Calculated properties

Q: What does transition-state theory on HSE06-D3(BJ)//r²SCAN+rVV10 give for the reaction [C5H7O2]* + Ru(EtCp)(dmpd) → dmpd* + [C5H7O2]Ru(EtCp) (Ru(EtCp)(dmpd) = (2,4-dimethylpentadienyl)(ethylcyclopentadienyl)ruthenium) at a full inhibitor layer of acetylacetone (enol) (bound by Hacac + NH2* → C5H7O2* + NH3; 3.4 per nm²), less one molecule per cell, on amorphous Si3N4 with surface densities of 4.3 NH2 and 4.3 NH per nm² (1.16 nm² supercell, gas pressure 10 Pa) (remark: not checked against measurements; crowded by its periodic images; from a constrained structure, not a true saddle; its edge-sharing tetrahedra may be unusually reactive; one patch of a glass that a learned potential made; the slab has a lower form; with estimated vibrations)?
A: The log10 of the surface reaction rate constant relative to the adsorbed state, k in s⁻¹, T = 250 °C is -56.3.

Q: What does transition-state theory on rev-vdW-DF2//r²SCAN+rVV10 give for the reaction Si-H* + GeCl4 → Si-GeCl3* + HCl on Si(100)-(2×1), with one H on each dimer atom (1.18 nm² cell, gas at 10 Pa) (remark: this method missed its lab check on sticking probabilities; other bonds change too; with estimated vibrations)?
A: The log10 of the surface reaction rate constant relative to the adsorbed state, k in s⁻¹, T = 250 °C is -0.2.

Q: What does transition-state theory on rev-vdW-DF2//r²SCAN+rVV10 give for the reaction Mo(CO)6 → Mo(CO)6* (between the inhibitors) at a full inhibitor layer of 2,2,6,6-tetramethyl-3,5-heptanedione (enol) (bound by Hthd → C11H19O2* + ½ H2; 1.3 per nm²) on bare tungsten(110) (1.48 nm² supercell, gas pressure 10 Pa) (remark: not checked against measurements; from a constrained structure, not a true saddle; its electronic state is in doubt; the top may be a constrained point on the way into the layer; with estimated vibrations)?
A: The log10 of the surface reaction rate constant relative to the adsorbed state, k in s⁻¹, T = 250 °C is -1.8.

Task: estimate the transition-state theory on optB88-vdW//r²SCAN+rVV10 result for the reaction Hf(NMe2)4 → Hf(NMe2)3* + NMe2* (Hf(NMe2)4 = tetrakis(dimethylamido)hafnium) on bare CoSi2(111), ending in a Si-Co-Si trilayer (1.10 nm² cell, gas at 10 Pa) (remark: r2SCAN+rVV10 missed its lab check on sticking probabilities; crowded by its periodic images).
Answer: log10 of the surface reaction rate constant relative to the adsorbed state, k in s⁻¹, T = 250 °C 8.0

Task: estimate the transition-state theory on optB88-vdW//r²SCAN+rVV10 result for the reaction Hf(NEtMe)4 → Hf(NEtMe)3* + NEtMe* (Hf(NEtMe)4 = tetrakis(ethylmethylamido)hafnium) at a full inhibitor layer of bis(dimethylamino)dimethylsilane (bound by SiMe2(NMe2)2 → SiC6H17N2* + ½ H2; 1.9 per nm²), less one molecule per cell, on bare Ru(0001) (1.57 nm² cell, gas at 10 Pa) (remark: not checked against measurements; an unconfirmed saddle; with estimated vibrations).
Answer: log10 of the surface reaction rate constant relative to the adsorbed state, k in s⁻¹, T = 250 °C -4.3

Task: estimate the transition-state theory on optB88-vdW//r²SCAN+rVV10 result for the reaction O-H* + Ru(tmm)(CO)3 → O-Ru(CO)3(tmm·H)* (Ru(tmm)(CO)3 = tricarbonyl(trimethylenemethane)ruthenium) at a full inhibitor layer of acetic acid (bound by AcOH + OH* → C2H3O2* + H2O; 5.6 per nm²), less one molecule per cell, on OH-covered Cu2O(100) (5.6 bridging OH per nm²), a model for native Cu oxide (1.43 nm² supercell, gas pressure 10 Pa) (remark: not checked against measurements; other bonds change too; with estimated vibrations).
Answer: log10 of the surface reaction rate constant relative to the adsorbed state, k in s⁻¹, T = 250 °C -6.5

Q: What does transition-state theory on HSE06-D3(BJ)//r²SCAN+rVV10 give for the reaction SiMe3Cl → SiC3H9* + Cl* (SiMe3Cl = chlorotrimethylsilane) on amorphous Al2O3 surface with an OH density of 7.2 nm⁻² (1.11 nm² supercell, gas pressure 10 Pa) (remark: r2SCAN+rVV10 missed its lab check on sticking probabilities; one patch of a glass that a learned potential made; the slab has a lower form; with estimated vibrations)?
A: The log10 of the surface reaction rate constant relative to the adsorbed state, k in s⁻¹, T = 250 °C is 2.6.

Q: What does transition-state theory on optB88-vdW//r²SCAN+rVV10 give for the reaction O-H* + Mo(C6H6)2 → O-Mo(C6H6)(C6H6·H)* on amorphous HfO2 with 6.7 OH per nm² (1.19 nm² cell, gas at 10 Pa) (remark: r2SCAN+rVV10 missed its lab check on sticking probabilities; a lower path may exist; one patch of a glass that a learned potential made; with estimated vibrations)?
A: The log10 of the surface reaction rate constant relative to the adsorbed state, k in s⁻¹, T = 250 °C is -2.5.

Q: What does transition-state theory on rev-vdW-DF2//r²SCAN+rVV10 give for the reaction Hf(NMe2)4 → Hf(NMe2)3* + NMe2* (Hf(NMe2)4 = tetrakis(dimethylamido)hafnium) at a full inhibitor layer of butanethiol (bound by BuSH → C4H9S* + ½ H2; 6.1 per nm²), less one molecule per cell, on bare copper(111) (1.48 nm² supercell, gas pressure 10 Pa) (remark: not checked against measurements; a surface atom is drawn up, over an unknown barrier; from a constrained structure, not a true saddle; its electronic state is in doubt; with estimated vibrations)?
A: The log10 of the surface reaction rate constant relative to the adsorbed state, k in s⁻¹, T = 250 °C is -31.0.

Task: estimate the transition-state theory on rev-vdW-DF2//r²SCAN+rVV10 result for the reaction O-H* + HfCp2Me2 → O-Hf(C5H5)Me2* + CpH (HfCp2Me2 = bis(cyclopentadienyl)dimethylhafnium) on methylated amorphous SiO2 (a model of SiOCH), with 2.8 Si-CH3 and 1.4 OH per nm² (1.45 nm² cell, gas at 10 Pa) (remark: this method missed its lab check on sticking probabilities; one patch of a glass that a learned potential made; the slab may have a lower form; with estimated vibrations).
Answer: log10 of the surface reaction rate constant relative to the adsorbed state, k in s⁻¹, T = 250 °C 0.6

Q: What does transition-state theory on rev-vdW-DF2//r²SCAN+rVV10 give for the reaction [C6H17N2Si]* + Ru(EtCp)2 → EtCp* + [C6H17N2Si]Ru(EtCp)* (Ru(EtCp)2 = bis(ethylcyclopentadienyl)ruthenium) at a full inhibitor layer of bis(dimethylamino)dimethylsilane (bound by SiMe2(NMe2)2 → SiC6H17N2* + ½ H2; 0.7 per nm²) on bare cobalt(0001) (1.47 nm² supercell, gas pressure 10 Pa) (remark: not checked against measurements; from a constrained structure, not a true saddle; with estimated vibrations)?
A: The log10 of the surface reaction rate constant relative to the adsorbed state, k in s⁻¹, T = 250 °C is -6.4.

Task: estimate the transition-state theory on optB88-vdW//r²SCAN+rVV10 result for the reaction [C4H9S]* + Ru(EtCp)(dmpd) → dmpd* + [C4H9S]Ru(EtCp) (Ru(EtCp)(dmpd) = (2,4-dimethylpentadienyl)(ethylcyclopentadienyl)ruthenium) at a full inhibitor layer of butanethiol (bound by BuSH → C4H9S* + ½ H2; 5.6 per nm²) on clean TiN(100) surface (1.78 nm² supercell, gas pressure 10 Pa) (remark: not checked against measurements; from a constrained structure, not a true saddle; the reference layer relaxed to a lower form; with estimated vibrations).
Answer: log10 of the surface reaction rate constant relative to the adsorbed state, k in s⁻¹, T = 250 °C -67.4